formula & space group & system & functional & remark & result & observed \\
\hline
MgZn5S3Se3 & #156 & -1.2% (0001) biaxial strain & GGA-PBEsol & - & energy relative to the unstrained cell 2.555 meV/atom; mean in-plane stress, positive in tension -1.622 GPa & - \\
YScAg2S4 & #35 & - & HSE12s & - & calculated band gap 2.02 eV & - \\
MgYAu2 & #123 & - & LDA & - & density of states within about 0.4 eV of the Fermi level 0.491 states/eV per atom & - \\
MgV2Ga4 & #139 & - & PET-OMAD-S (machine-learned potential) & without LO-TO splitting & highest zone-center phonon 290 cm⁻¹ & - \\
Ba2Ag5LaSe5S & #8 & - & r²SCAN & - & static dielectric constant 14.5 & - \\
MgCd2Se3 & #9 & - & r²SCAN & - & highest zone-centre vibration of the computed cell 286.1 cm⁻¹; energy of mixing from CdSe and MgSe in the F-43m structure 1.206 meV/atom & - \\
Sr3Zn & #123 & - & r²SCAN & - & volume 41.9 Å³ per atom & - \\
Cd2Sn3O8 & #12 & - & GGA-PBEsol & - & bulk modulus 112 GPa & - \\
VB2 & #166 & under uniaxial strain of -1.6% in the [0001] direction & HSE06 & - & calculated band gap 0.00 eV & unstrained VB2 (P6/mmm): band gap 0 eV (a metal, no gap) \\
Ga2Al2N3P & #156 & -0.8% (0001) biaxial strain & HSE06 & - & lowest optical phonon at the zone centre (negative if imaginary) 75.70 cm⁻¹ & - \\
Ti2GaS & #160 & - & BEEF-vdW & - & calculated band gap 0.00 eV & - \\
cubic CdSe & #216 & under uniaxial strain of -3% in the [110] direction & PBE0 & without LO-TO splitting & highest zone-center phonon 169 cm⁻¹ & unstrained CdSe (zincblende, F-43m): zone-centre TO phonon 169 cm⁻¹ (300 K) \\
MoN2 & #187 & under 8 GPa pressure & HSE06 & - & calculated band gap 1.35 eV & - \\
C3IN & #11 & under 1.5 GPa pressure & LDA+SOC & - & volume 17.1 Å³ per atom & - \\
AuInSn2 & #123 & - & PET-OMat-S (machine-learned potential) & - & lowest optical phonon at the zone centre (negative if imaginary) 41.01 cm⁻¹ & - \\
Nb2MoZn & #123 & under uniaxial strain of -0.75% in the [110] direction & r²SCAN & - & mean transverse strain 0.257 % & - \\